{"formula": "the second transition state in the aqueous cleavage of the Si-O bond of Si-OH at a corner of the cage Si4O6, whose other corners bear H (a cluster model of SiO2) by water (helped by H3PO4)", "case": "3 further explicit waters, etchant at 1 mol/L, associative path; at this point: 2 H transfers", "xc": "B3LYP-D4/C-PCM", "remark": "a structure keeps a stray imaginary mode", "r(Si–O_leaving) [Å]": 1.653, "magnitude of the imaginary vibrational frequency [1/cm]": 665}
{"formula": "third transition state in the aqueous cleavage of the Si-O bond of Si(OSiH3)3-OH (a cluster model of SiO2) by water (helped by NH3)", "case": "3 further explicit waters, etchant at 1 mol/L, associative path; at this point: H transfer", "xc": "B3LYP-D4/C-PCM", "r(Si–O_leaving) [Å]": 1.904, "magnitude of the imaginary vibrational frequency [1/cm]": 554}
{"formula": "first intermediate (IM1) of the aqueous SiF3-OSiH3 + H3PO4 reaction (Si–O cleavage, SiO2 cluster model)", "case": "no further explicit waters, etchant at 1 mol/L, associative path; at this point: adduct", "xc": "B3LYP-D4/C-PCM", "r(Si–O_leaving) [Å]": 1.660}
{"formula": "the third intermediate in the aqueous cleavage of the Si-O bond of Si(NH2)2(OH)-OSiH3 (a cluster model of silicon oxynitride) by HF with H3PO4", "case": "3 further explicit waters, etchant at 1 mol/L, its parts already together, associative path; at this point: adduct", "xc": "B3LYP-D4/C-PCM", "r(Si–O_leaving) [Å]": 1.735, "d(Si–F) of the new bond [Å]": 1.697, "angle between the newly formed bond and the leaving-group bond [degrees]": 175}
{"formula": "the first transition state in the aqueous cleavage of the Si-O bond of SiF3-OSi(OH)3 (a cluster model of SiO2) by water (helped by acetic acid)", "case": "3 further explicit waters, etchant at 1 mol/L, associative path; at this point: Si-O forms", "xc": "B3LYP-D4/C-PCM", "r(Si–O_leaving) [Å]": 1.594, "magnitude of the imaginary vibrational frequency [1/cm]": 141, "forming Si–O bond distance [Å]": 2.261, "angle between the forming bond and the leaving-group bond [degrees]": 84}
{"formula": "second reaction intermediate of aqueous-phase cleavage of SiF3-OSiH3, a SiO2 cluster model, at the Si-O bond by H2O2 with its O-O bond preserved", "case": "3 further explicit waters, etchant at 1 mol/L, associative path; at this point: adduct", "xc": "B3LYP-D4/C-PCM", "r(Si–O_leaving) [Å]": 1.669}
{"formula": "second transition state in the aqueous cleavage of the Si-O bond of SiF3-OTi(OH)3 (a cluster model of a silicate of Ti) by H3PO4", "case": "3 further explicit waters, etchant at 1 mol/L, associative path; at this point: 2 H transfers", "xc": "B3LYP-D4/C-PCM", "r(Si–O_leaving) [Å]": 1.686, "magnitude of the imaginary vibrational frequency [1/cm]": 672}